Calculated properties

[PBEsol] CsCaHF2 [P4/mmm]: elastic stiffness c44 = 21.44 GPa, ν_H = 0.238, isotropic aggregate V_P = 4.471 km/s, transverse acoustic velocity v_T in polycrystalline form = 2.623 km/s, Debye temperature from elastic constants = 328.6 K
[r2SCAN+rVV10+SOC] tin telluride Sn2Te5 [C2/m], (010) face, 10.7 Å thick layer (remark: doubtful: it includes the strain energy of another functional's geometry): surface energy = 0.41 J/m²
[r2SCAN+rVV10] IrNiSi [F-43m], (110) surface, 15.4 Å film: electronic DOS in a window of about ±0.2 eV centered on the Fermi energy = 0.501 states/eV per atom
[r2SCAN] yttrium germanide YGe [Pnma], (100) face, 15.8 Å thick layer: electronic DOS in a window of about ±0.2 eV centered on the Fermi energy = 0.582 states/eV per atom
[LDA] TaV2 intermetallic [P6_3/mmc], neutral Ta vacancy, Ta-rich limit, 36-atom supercell (remark: doubtful: it includes the strain energy of another functional's geometry): E_form = 6.16 eV
[WC] Ta8Ag intermetallic [I4/mmm], (110) face, 13.6 Å thick layer: electronic DOS in a window of about ±0.2 eV centered on the Fermi energy = 1.088 states/eV per atom
[B3PW91] rubidium manganese fluoride Rb2MnF5 [P4/mmm] (remark: not the ground state): net magnetization = 0.50 Bohr magnetons per atom
[r2SCAN] AgIn4 intermetallic [I4/m]: formation energy per atom = 0.04 eV per atom
[HSE06] Y3Pt2Ni intermetallic [P2_1/m], Y-site Ca (next to 1 Ni and 6 Pt), site fraction 1/12: electronic DOS in a window of about ±0.4 eV centered on the Fermi energy = 0.502 states/eV per atom
[r2SCAN+D3(BJ)-ATM] Li2AcBS4 [I-42m], (100) face, 12.6 Å thick layer: surface energy = 0.94 J/m²
[PBEsol] hafnium iridium aluminum silicide Hf3IrAl3Si2 [P-62m]: atomic volume = 16.3 Å³ per atom
[HSE06] PtCuAl, (110) film, about 8 Å thick, with Co for the outermost Cu: electronic DOS in a window of about ±0.2 eV centered on the Fermi energy = 0.210 states/eV per atom, electron spin polarization in an energy window around E_F = 10.20 %, largest local magnetic moment (spin contribution) = 2.287 Bohr magnetons